Simulation summary

## Mg2Pd (Pnma)
PBE results
magnetization M: 0.0 Bohr magnetons per atom

## Pb2BiBrCl6 (Immm)
HSE06 results
calculated bandgap: 2.9 eV

## Ba3SrIr2 (P-3m1)
r2SCAN results
spectral bandwidth of optical hyperbolicity: 0.00 eV
chroma in the L*a*b* color space: 4
L*: 66
a*: -4
CIELAB b*: 0.00
lowest of the three principal plasma energies: 1.63 eV

## CdSb2Se4 (R-3m)
r²SCAN+rVV10 results
lowest optical phonon frequency at Γ: 37 1/cm
maximum phonon frequency ω_max at Γ (with NAC): 205 1/cm
mean wavenumber of the polar vibrational modes: 73 1/cm